Simulation summary

DFT-r2SCAN predicts that a neutral Ir-on-Ta antisite in Ta2Ir2Au (P4/mbm) (30-atom cell) has an avg. 1NN radial relaxation around the defect (+ outward, − inward) of -0.007 Å and a maximum change in position of a host atom of 0.094 Å. DFT-r2SCAN gives a neutral copper-on-magnesium antisite in Cu<sub>3</sub>La<sub>2</sub>MgZn<sub>4</sub> (P-4m2, no. 115) (periodic cell with 40 atoms) an avg. 1NN radial relaxation around the defect (+ outward, − inward) of -0.092 Å and a maximum change in position of a host atom of 0.197 Å. DFT-r2SCAN gives a neutral indium-on-aluminum antisite (site 1 of 2) in AlInSb<sub>2</sub> (R3m, no. 160) (periodic cell with 32 atoms) an avg. 1NN radial relaxation around the defect (+ outward, − inward) of 0.107 Å and a maximum change in position of a host atom of 0.122 Å. DFT-r2SCAN predicts that a neutral vacancy on the iridium sublattice (4-fold site) in CaIr<sub>2</sub>Sn<sub>2</sub> (P4/nmm, no. 129) (periodic cell with 30 atoms) has an avg. 1NN radial relaxation around the defect (+ outward, − inward) of -0.207 Å and a maximum change in position of a host atom of 0.213 Å. DFT-r2SCAN gives a neutral As vacancy (site 2 of 2) in InGa7P6As2 (Cm) (32-atom cell) an avg. 1NN radial relaxation around the defect (+ outward, − inward) of -0.151 Å and a maximum change in position of a host atom of 0.419 Å. DFT-r2SCAN gives a neutral Ag vacancy in Pd2AgZn (P4/mmm) (32-atom cell) an avg. 1NN radial relaxation around the defect (+ outward, − inward) of -0.026 Å and a maximum change in position of a host atom of 0.042 Å. r2SCAN+D3(BJ) predicts that a neutral phosphorus-on-zirconium antisite (site 3 of 3) in P<sub>2</sub>Se<sub>4</sub>Zr<sub>5</sub> (C2/m, no. 12) (periodic cell with 33 atoms) has an avg. 1NN radial relaxation around the defect (+ outward, − inward) of -0.065 Å and a maximum change in position of a host atom of 0.109 Å. DFT-r2SCAN predicts that a neutral vacancy on the silver sublattice in Ag<sub>3</sub>C<sub>6</sub>K<sub>2</sub>N<sub>6</sub>Na (P-31m, no. 162) (periodic cell with 36 atoms) has an avg. 1NN radial relaxation around the defect (+ outward, − inward) of 0.192 Å and a maximum change in position of a host atom of 0.917 Å. DFT-r2SCAN gives a neutral Sn vacancy (8-fold site) in Sr2AgSn5 (I4mm) (32-atom cell) an avg. 1NN radial relaxation around the defect (+ outward, − inward) of -0.106 Å and a maximum change in position of a host atom of 0.288 Å. DFT-r2SCAN predicts that a neutral vacancy on the germanium sublattice (next to 1 Ni, 3 Pt and 6 Ti) in Ge<sub>4</sub>NiPt<sub>3</sub>Ti<sub>4</sub> (Amm2, no. 38) (periodic cell with 24 atoms) has an avg. 1NN radial relaxation around the defect (+ outward, − inward) of 0.015 Å and a maximum change in position of a host atom of 0.120 Å. DFT-r2SCAN gives a neutral vacancy on the indium sublattice (next to 1 As and 3 Sb) in Al<sub>4</sub>AsIn<sub>3</sub>Sb<sub>6</sub> (R3m, no. 160) (periodic cell with 42 atoms) an avg. 1NN radial relaxation around the defect (+ outward, − inward) of -0.464 Å and a maximum change in position of a host atom of 0.545 Å. DFT-r2SCAN predicts that a neutral vacancy on the strontium sublattice in Ag<sub>3</sub>Ga<sub>2</sub>Sr (P6/mmm, no. 191) (periodic cell with 36 atoms) has an avg. 1NN radial relaxation around the defect (+ outward, − inward) of -0.073 Å and a maximum change in position of a host atom of 0.394 Å. DFT-r2SCAN predicts that a neutral In-on-Al antisite (site 2 of 5) in In2Al5As5Sb2 (Cm) (42-atom cell) has an avg. 1NN radial relaxation around the defect (+ outward, − inward) of 0.132 Å and a maximum change in position of a host atom of 0.137 Å. DFT-r2SCAN gives a neutral vacancy on the rhodium sublattice in RhSbTh (F-43m, no. 216) (periodic cell with 24 atoms) an avg. 1NN radial relaxation around the defect (+ outward, − inward) of -0.021 Å and a maximum change in position of a host atom of 0.093 Å. DFT-r2SCAN predicts that a neutral vacancy on the niobium sublattice in CNb<sub>2</sub>Sb (R-3m, no. 166) (periodic cell with 28 atoms) has an avg. 1NN radial relaxation around the defect (+ outward, − inward) of 0.090 Å and a maximum change in position of a host atom of 0.144 Å. DFT-r2SCAN gives a neutral sulfur-on-tin antisite (next to 3 S and 3 Te) in S<sub>4</sub>Sn<sub>3</sub>Te<sub>4</sub>Ti (Cm, no. 8) (periodic cell with 24 atoms) (remark: doubtful: the cell, or its vacuum, may be too small for this result) an avg. 1NN radial relaxation around the defect (+ outward, − inward) of 0.159 Å and a maximum change in position of a host atom of 0.568 Å. DFT-HSE06 gives a neutral S vacancy (site 3 of 4) in Cd6ZnS7 (I-4m2) (28-atom cell) an avg. 1NN radial relaxation around the defect (+ outward, − inward) of -0.234 Å and a maximum change in position of a host atom of 0.792 Å. DFT-r2SCAN gives a neutral copper-on-hafnium antisite in Cu<sub>2</sub>HfSSe<sub>2</sub> (P-1, no. 2) (periodic cell with 24 atoms) an avg. 1NN radial relaxation around the defect (+ outward, − inward) of -0.003 Å and a maximum change in position of a host atom of 0.410 Å. DFT-r2SCAN gives a neutral vacancy on the molybdenum sublattice (site 1 of 3) in CrMo<sub>6</sub>N<sub>8</sub>Ti (P-1, no. 2) (periodic cell with 32 atoms) an avg. 1NN radial relaxation around the defect (+ outward, − inward) of 0.054 Å and a maximum change in position of a host atom of 0.281 Å. DFT-r2SCAN gives a neutral Te vacancy in Y2PTe (R-3m) (28-atom cell) an avg. 1NN radial relaxation around the defect (+ outward, − inward) of -0.030 Å and a maximum change in position of a host atom of 0.043 Å. DFT-r2SCAN predicts that a neutral vacancy on the nickel sublattice in InIrNiSc (F-43m, no. 216) (periodic cell with 32 atoms) has an avg. 1NN radial relaxation around the defect (+ outward, − inward) of -0.055 Å and a maximum change in position of a host atom of 0.076 Å. DFT-r2SCAN predicts that a neutral vacancy on the iridium sublattice in IrZr<sub>2</sub> (I4/mcm, no. 140) (periodic cell with 24 atoms) has an avg. 1NN radial relaxation around the defect (+ outward, − inward) of -0.014 Å and a maximum change in position of a host atom of 0.060 Å. DFT-r2SCAN gives a neutral Te vacancy (site 1 of 2) in La8GeTe4S3 (R-3m) (32-atom cell) an avg. 1NN radial relaxation around the defect (+ outward, − inward) of -0.061 Å and a maximum change in position of a host atom of 0.091 Å. DFT-r2SCAN predicts that a neutral aluminum-on-iodine antisite (next to 5 La) in Al<sub>2</sub>I<sub>2</sub>La<sub>3</sub> (P-1, no. 2) (periodic cell with 28 atoms) has an avg. 1NN radial relaxation around the defect (+ outward, − inward) of -0.156 Å and a maximum change in position of a host atom of 0.233 Å. DFT-r2SCAN gives a neutral vacancy on the carbon sublattice (site 2 of 4) in C<sub>8</sub>Hf<sub>7</sub>Ti (P4/mmm, no. 123) (periodic cell with 32 atoms) an avg. 1NN radial relaxation around the defect (+ outward, − inward) of 0.064 Å and a maximum change in position of a host atom of 0.078 Å. DFT-r2SCAN gives a neutral vacancy on the vanadium sublattice in SbSiV (P4/nmm, no. 129) (periodic cell with 24 atoms) an avg. 1NN radial relaxation around the defect (+ outward, − inward) of -0.023 Å and a maximum change in position of a host atom of 0.105 Å. DFT-r2SCAN predicts that a neutral vacancy on the aluminum sublattice (site 2 of 2) in Al<sub>2</sub>GaInP<sub>4</sub> (R3m, no. 160) (periodic cell with 32 atoms) has an avg. 1NN radial relaxation around the defect (+ outward, − inward) of 0.041 Å and a maximum change in position of a host atom of 0.067 Å. DFT-PBEsol gives a neutral vacancy on the tellurium sublattice (site 2 of 5) in CdSeTe<sub>5</sub>Zn<sub>5</sub> (Cm, no. 8) (periodic cell with 36 atoms) an avg. 1NN radial relaxation around the defect (+ outward, − inward) of -0.313 Å and a maximum change in position of a host atom of 1.422 Å. DFT-r2SCAN predicts that a neutral Y vacancy (next to 5 Al, 6 Y and 4 Zn) in Y3Zn2Al3 (Cmcm) (48-atom cell) has an avg. 1NN radial relaxation around the defect (+ outward, − inward) of -0.009 Å and a maximum change in position of a host atom of 0.085 Å. DFT-r2SCAN predicts that a neutral vacancy on the hafnium sublattice (site 4 of 4) in Hf<sub>5</sub>N<sub>4</sub>Ti<sub>2</sub>Zr (P1, no. 1) (periodic cell with 36 atoms) has an avg. 1NN radial relaxation around the defect (+ outward, − inward) of 0.011 Å and a maximum change in position of a host atom of 0.098 Å. DFT-HSE06 predicts that a neutral vacancy on the boron sublattice (3-fold site) in K<sub>3</sub>B<sub>6</sub>O<sub>10</sub>Cl (KBOC) (R3m, no. 160) (periodic cell with 60 atoms) has an avg. 1NN radial relaxation around the defect (+ outward, − inward) of -0.087 Å and a maximum change in position of a host atom of 0.480 Å. DFT-r2SCAN predicts that a neutral vacancy on the arsenic sublattice (site 2 of 4) in As<sub>4</sub>GaIn<sub>5</sub>P<sub>2</sub> (P3m1, no. 156) (periodic cell with 48 atoms) has an avg. 1NN radial relaxation around the defect (+ outward, − inward) of -0.145 Å and a maximum change in position of a host atom of 0.292 Å.